Calculated properties

Within hybrid DFT (HSE06), a missing oxygen atom next to zirconium-site gallium in monoclinic ZrO$_{2}$ (P2$_{1}$/c) (charge 0, spin 1/2, on the O site with 3 Zr at a mean 2.09 Å, about C1 symmetry, nucleus: Zr with 6 O at 2.04 to 2.28 Å, 3.48 Å from the atom with the most spin) (remark: hardly checked against measurements for such a metal; this charge is never the stable one; the orbital term is left out, and may be large; the isotropic part lacks core polarization) is found to have a Zr-91 spin-dipolar hyperfine constant A$_{dip}$ (A∥ = A$_{iso}$ + 2A_dip) of -9.94 MHz.